DFT (r2SCAN) run on trigonal Be3O4Ru9 [#156] finished: modulus of elasticity in shear = 179.9 GPa, modulus of elasticity in tension = 447 GPa
DFT (r2SCAN) run on hexagonal BiCaCu [#194] finished: magnetic moment = 0.0 μB per atom
DFT (r2SCAN) run on trigonal AlCaIO6 [#149], (10-10) face (remark: may be polar) finished: γ_surf = 1.4 J/m²
r2SCAN+rVV10 run on monoclinic Cr2OSe4Si [#4] finished: E_f = -1.0 eV per atom
DFT (r2SCAN) run on Bh CoPt finished: incompressibility = 242 GPa
DFT (r2SCAN) run on Au2RuO5 [Cmmm] finished: max. atomic moment = 0.58 μ_B, volume magnetization μ_0M = 0.00 T, ferromagnetic stabilization energy relative to the lowest competing magnetic order = -46 meV per magnetic atom
diffusion Monte Carlo on cohesion (with LDA's fixed nodes, against r2SCAN) run on c-boron nitride finished: cohesive energy correction ΔE_coh from diffusion quantum Monte Carlo = 0.02 eV per atom
DFT (r2SCAN) run on tetragonal B3Fe5 [#140] finished: magnetic moment = 1.4 μB per atom
hybrid DFT (HSE06) run on monoclinic AsBePSi [#9] finished: theoretical E_g (direct) = 1.71 eV
DFT (r2SCAN) run on monoclinic O5Sc2W [#14] finished: magnetic moment = 0.0 μB per atom
BEEF-vdW run on triclinic NbRuTe6W [#2], compare: mixture finished: formation energy calculated with the BEEF-vdW functional = -0.255 eV per atom, standard deviation σ_BEEF of the formation energy E_f = 0.109 eV per atom, uncertainty in the energy above the competing-phase mixture = 17 meV atom⁻¹, fraction of the ensemble in which it is lower in energy than the mixture of competing phases = 56 %
PET-OMat, harmonic, on a structure that the potential relaxed and DFT didn't run on orthorhombic Cr3SiSr [#51] finished: MLIP-predicted lowest ω_opt(Γ) (< 0 if imaginary) = -26 cm⁻¹, MLIP highest zone-center phonon frequency without the non-analytical correction = 384 cm⁻¹, lowest phonon frequency at cell-doubling wavevectors from a machine-learning potential (negative if imaginary) = -23 cm⁻¹, MLIP minimum phonon frequency ω_min (negative if imaginary, otherwise 0) = -26 cm⁻¹, MLIP maximum phonon frequency = 399 cm⁻¹